DFT results

Q: What does rev-vdW-DF2 give for adsorbed SiH2OC(CH3)(CHC(CH3)(O)) on Ru(10-11) (remark: some starts fell apart, so it may be short-lived)?
A: The O-Si bond length of the adsorbed species is 1.87 Å and the length of the longest Si-H bond within the adsorbed species is 1.72 Å.